Simulation summary

We ran r²SCAN+rVV10 on F-43m GaSb(110) on Fm-3m K2Se(110) and found that its work of separation is 0.484 J/m², its shortest distance across is 2.50 Å and its interface dipole is 2.15 eV.
When CuGaSe₂ (110) (I4̄2d) covered by Sr₂PdO₃ (001) (Immm) is calculated with r²SCAN+rVV10 with HSE06 band edges, the valence offset (film less substrate) is -0.280 eV and the conduction offset (film less substrate) is 0.386 eV.
We ran r²SCAN+rVV10 with HSE06 band edges on MoTe₂ (0001) (P6₃/mmc) covered by K₂PdCl₆ (111) (Fm3̄m) and found that its valence offset (film less substrate) is -1.61 eV and its conduction offset (film less substrate) is -0.679 eV.
We ran r²SCAN+rVV10 with HSE06 band edges on AlSb (110) (F4̄3m) covered by KAuO₂ (011) (Pmmm) and found that its valence offset (film less substrate) is -1.48 eV and its conduction offset (film less substrate) is -0.132 eV.
When Nb₃Sn (100) (Pm3̄n) with a Mg (101̄0) (P6₃/mmc) overlayer is calculated with r²SCAN+rVV10, the work of separation is 2.32 J/m², the shortest distance across is 2.76 Å and the contact potential is -0.105 eV.
When CaGeN₂ (001) (I4̄2d) covered by ZrO₂ (100) (P4₂/nmc), lattice match 2 is calculated with r²SCAN+rVV10 with HSE06 band edges, the valence offset (film less substrate) is -1.26 eV and the conduction offset (film less substrate) is 0.422 eV.
When RbDyS₂ (0001) (R3̄m) with a NaBr (100) (Fm3̄m) overlayer is calculated with r²SCAN+rVV10, the work of separation is 0.129 J/m², the shortest distance across is 3.40 Å and the interface dipole is 0.346 eV.
We ran r²SCAN+rVV10 on P63/mmc Co(0001) on P63/mmc Zr(0001) and found that its work of separation is 4.43 J/m², its shortest distance across is 2.49 Å and its contact potential is 0.741 eV.
When P42/nmc HfO2(100) on Pm-3m BaSnO3(110), fit 2 is calculated with r²SCAN+rVV10, the work of separation is 1.80 J/m², the shortest distance across is 1.97 Å and the interface dipole is -0.444 eV.
When the interface of GaAs with Al₀.₂₅Ga₀.₇₅As₀.₈₇₅P₀.₁₂₅ on a (001) GaAs substrate is calculated with HSE06+SOC, the electron barrier from the first layer into the second is 0.230 eV, the hole barrier from the first layer into the second is 0.183 eV, the theoretical first layer's gap is 1.30 eV and the theoretical second layer's gap is 1.72 eV.
We ran r²SCAN+rVV10 on P63/mmc Na3P(0001) on Cmcm SnSe(010), fit 2 and found that its work of separation is 0.569 J/m², its shortest distance across is 2.58 Å and its interface dipole is -1.57 eV.
We ran r²SCAN+rVV10 on Fm-3m Ni(111) on Im-3m K(111) and found that its work of separation is 1.19 J/m², its shortest distance across is 2.99 Å and its contact potential is 2.63 eV.
When TcCoGa in I4mm is calculated with r2SCAN, the shear modulus is 78 GPa and the Young's modulus is 210 GPa.
We ran r²SCAN+rVV10 with HSE06 band edges on ScAl₃N₄ (010) (Cm) [wurtzite (11-20)] covered by GaSe (0001) (P6̄m2) and found that its valence offset (film less substrate) is 0.610 eV and its conduction offset (film less substrate) is -2.65 eV.
When MgTiO₃ (0001) (R3̄) with a WSi₂ (110) (I4/mmm) overlayer is calculated with r²SCAN+rVV10 (remark: this method failed a lab check: work of separation), the work of separation is 0.771 J/m².
When Cu₂O (110) (Pn3̄m) with a LaScO₃ (001) (Pnma) overlayer is calculated with r²SCAN+rVV10, the work of separation is 1.45 J/m², the shortest distance across is 1.85 Å and the interface dipole is -1.31 eV.
When PdAs₂ (110) (Pa3̄) deposited on NaH (100) (Fm3̄m) is calculated with r²SCAN+rVV10 with HSE06 band edges (remark: this method failed a lab check: a barrier's change between two metals on one substrate), the electron barrier is 2.98 eV and the hole barrier is 1.92 eV.
When the interface of Ga₀.₈₇₅In₀.₁₂₅P with Al₀.₄₃₇₅Ga₀.₅₆₂₅As₀.₆₂₅P₀.₃₇₅ on a (001) GaP substrate is calculated with HSE06+SOC, the electron barrier from the first layer into the second is -0.182 eV, the hole barrier from the first layer into the second is -0.167 eV, the theoretical first layer's gap is 2.11 eV and the theoretical second layer's gap is 1.76 eV.
When CaF₂ (110) (Fm3̄m) covered by Bi₂MgO₆ (110) (P4₂/mnm) is calculated with r²SCAN+rVV10 with HSE06 band edges, the valence offset (film less substrate) is 1.91 eV and the conduction offset (film less substrate) is -6.51 eV.
When Ti₃Al (0001) (P6₃/mmc) deposited on LaOF (001) (P4/nmm) is calculated with r²SCAN+rVV10 with HSE06 band edges (remark: this method failed a lab check: a barrier's change between two metals on one substrate), the electron barrier is 1.99 eV and the hole barrier is 4.41 eV.
We ran r²SCAN+rVV10 on Sb₂TeSe₂ (0001) (R3m) with a VN (100) (Fm3̄m) overlayer (remark: this method failed a lab check: work of separation) and found that its work of separation is 0.553 J/m².
We ran r²SCAN+rVV10 on Ti₃AlC₂ (0001) (P6₃/mmc) with a MnAl (101) (P4/mmm) overlayer, lattice match 2 and found that its shortest distance across is 2.61 Å.
When Cu₃VS₄ (110) (P4̄3m) covered by ScTaO₄ (110) (P2/c) is calculated with r²SCAN+rVV10 with HSE06 band edges, the valence offset (film less substrate) is -3.16 eV and the conduction offset (film less substrate) is 0.635 eV.
When R-3m PdCoO2(01-15) on Im-3m W(100), fit 4 is calculated with r²SCAN+rVV10, the work of separation is 4.69 J/m², the shortest distance across is 1.93 Å and the contact potential is -0.188 eV.